Calculations on platinum nickel silicide (PtNiSi2) in P4mm, no. 99 with PBE yield an average DOS within approximately ±0.2 eV of the Fermi level of 0.253 states/eV per atom and an average vF of 5.544 10⁵ m/s. Calculations on hafnium carbide (HfC) in P3m1, no. 156 with r²SCAN+rVV10 yield an average DOS within approximately ±0.2 eV of the Fermi level of 0.316 states/eV per atom. With PBE, we obtain for orthorhombic CoSb2 an average DOS within approximately ±0.2 eV of the Fermi level of 0.314 states/eV per atom. With PBE+SOC, we obtain for C2 Nb1 Si1 in P-4m2, no. 115 an average DOS within approximately ±0.2 eV of the Fermi level of 0.656 states/eV per atom and an average vF of 3.329 10⁵ m/s. With LAK, we obtain for HfGe2 in Cmcm (+1% biaxial strain in the (001) plane, other dimensions held) an average DOS within approximately ±0.2 eV of the Fermi level of 0.274 states/eV per atom. With PBE, we obtain for BiTe in R-3m an average DOS within approximately ±0.2 eV of the Fermi level of 0.678 states/eV per atom. With PBE, we obtain for Hf3Ge2 in P4/mbm (+3.6% uniaxial strain along [110], other dimensions held) an average DOS within approximately ±0.2 eV of the Fermi level of 0.707 states/eV per atom. With WC, we obtain for L21 Ni2CuSn (-1.2% uniaxial strain parallel to [111]) an average DOS within approximately ±0.2 eV of the Fermi level of 0.564 states/eV per atom and an average vF of 6.026 10⁵ m/s.